DFT results

orthorhombic perovskite CaTiO₃; HSE06; calculated least direct gap 3.92 eV; vs experiment: smallest direct gap 3.5 eV (orthorhombic perovskite, Gamma-Gamma, approximate)
SrPbDyTaO₆ (P2₁/c); r2SCAN (remark: 4f levels left out); calculated least direct gap 4.15 eV
In₂TeS₄ (I4/m); HSE06+D3; calculated least direct gap 2.84 eV; calculated band gap with spin-orbit coupling 2.45 eV; density 4.75 g/cm³; energy above competing phases 58 meV/atom
ThGe₄S₆ (P1̄); HSE06; calculated least direct gap 2.23 eV